We ran PBE0-D3(BJ)//ωB97X-D3(BJ) on gaseous Rh(hfac)(CO) (hfac: hexafluoroacetylacetonate) and found that its energy of the triplet relative to the singlet is 24.9 kJ/mol. We ran r²SCAN-D4//PBE0-D3(BJ) on gaseous Ru(allyl)2 (remark: a ground state's spin is unsure) and found that its energy of the triplet relative to the singlet is 5.2 kJ/mol. When gaseous Mo(N(CH3)2)3Cl is calculated with PW6B95-D3(BJ)//ωB97X-D3(BJ), the energy of the triplet relative to the singlet is 16.7 kJ/mol. We ran PW6B95-D3(BJ)//ωB97X-D3(BJ) on gaseous Ni(CH2CHCH2)Cl and found that its energy of the triplet relative to the singlet is 28.2 kJ/mol. We ran r²SCAN-D4//ωB97X-D3(BJ) on gaseous RuH(CH3)(tmm)(CO)2 (tmm: trimethylenemethane) (remark: a species has a lower, rearranged form) and found that its energy of the triplet relative to the singlet is 5.7 kJ/mol. We ran r²SCAN-D4//ωB97X-D3(BJ) on gaseous Mo(N(CH3)2)3(CH3O) and found that its energy of the triplet relative to the singlet is 19.4 kJ/mol. When gaseous Rh(acac)(CO) (acac: acetylacetonate) is calculated with PW6B95-D3(BJ)//ωB97X-D3(BJ), the energy of the triplet relative to the singlet is 41.9 kJ/mol. We ran ωB97M(2)//PBE0-D3(BJ) on gaseous Ru(PF3)4 and found that its energy of the triplet relative to the singlet is 51.6 kJ/mol. We ran ωB97M-V//PBE0-D3(BJ) on gaseous ScF (remark: spin-contaminated; a ground state's spin is unsure) and found that its energy of the triplet relative to the singlet is 14.7 kJ/mol. We ran ωB97M-V//PBE0-D3(BJ) on gaseous YBr and found that its energy of the triplet relative to the singlet is 65.8 kJ/mol. We ran PBE0-D3(BJ) on gaseous YCl and found that its energy of the triplet relative to the singlet is 37.0 kJ/mol. When gaseous Mo(OtBu)4 is calculated with ωB97M-V//PBE0-D3(BJ) (remark: a ground state's spin is unsure), the energy of the triplet relative to the singlet is 3.7 kJ/mol. When gaseous Ni(NH2NH)Cp is calculated with r²SCAN-D4//ωB97X-D3(BJ), the energy of the triplet relative to the singlet is 32.6 kJ/mol. When gaseous MoCpI(CO)2 is calculated with PW6B95-D3(BJ)//ωB97X-D3(BJ), the energy of the triplet relative to the singlet is 10.0 kJ/mol. We ran PW6B95-D3(BJ)//ωB97X-D3(BJ) on gaseous RuO2(SiH3O)2 and found that its energy of the triplet relative to the singlet is 28.3 kJ/mol. When gaseous Mo(OSiH2OSiH2OH)(N(CH3)2)3 is calculated with PBE0-D3(BJ)//ωB97X-D3(BJ), the energy of the triplet relative to the singlet is 25.2 kJ/mol.